Within r²SCAN, orthorhombic LaNiIn (Pnma) is found to have an enthalpy of formation of -0.50 eV atom⁻¹.
orthorhombic RbCuCdF6 (Imma) was studied in r²SCAN, where its enthalpy of formation equals -2.29 eV atom⁻¹.
Within r²SCAN, tetragonal Li4Hg3Bi (I4/mmm) is found to have an enthalpy of formation of -0.40 eV atom⁻¹.
CaCu2Al3 (P6/mmm) was studied in r²SCAN, where its enthalpy of formation equals -0.36 eV atom⁻¹.
orthorhombic SrCaCuSi3 (Fmmm) was studied in r²SCAN, where its enthalpy of formation equals -0.56 eV atom⁻¹.
Sc4Co2RhGa (R-3m) was studied in r²SCAN, where its enthalpy of formation equals -0.59 eV atom⁻¹.
Within r²SCAN, triclinic calcium thorium phosphate (P-1) is found to have an enthalpy of formation of -3.22 eV atom⁻¹.
Sc2ZrAs2 (P4/mbm) was studied in r²SCAN, where its enthalpy of formation equals -1.22 eV atom⁻¹.